Simulation summary

Calculations on the reaction OH* → H* + O* on Al/Cu-terminated θ-CuAl2(101) with RPBE//rev-vdW-DF2 yield an activation barrier from the adsorbed reactant of 1.19 eV.
Calculations on AlHF2* → AlHF* + F* on the Al-terminated NiAl(100) surface with RPBE//rev-vdW-DF2 yield an activation barrier from the adsorbed reactant of 0.41 eV and an energy of the transition state relative to the gas-phase reactant of -1.47 eV.
Calculations on the reaction NH3* → NH2* + H* on Ir(211) precovered with 14.6 F per nm² (1.09 nm² cell) with RPBE//rev-vdW-DF2 (remark: the layer has a lower arrangement that the search missed; the barrier may be too high, as the path starts above the reactants' lowest state; the surface itself rearranges; the layer rearranges into a higher form than its reference, and a lower one may exist) yield an activation barrier from the adsorbed reactant of 3.69 eV, an energy of the transition state relative to the gas-phase reactant of 1.52 eV and an energy of the transition state less that on the clean surface, both relative to the gas of 1.48 eV.
Calculations on CH3C(CH2)CH3(ads) → CH3C(CH2)CH2(ads) + H(ads) on RuAl(110) with mixed Al/Ru termination with optB88-vdW//rev-vdW-DF2 (remark: the same calculation in rev-vdW-DF2 missed its lab check) yield an activation barrier from the adsorbed reactant of 0.39 eV and an energy of the transition state relative to the gas-phase reactant of -0.81 eV.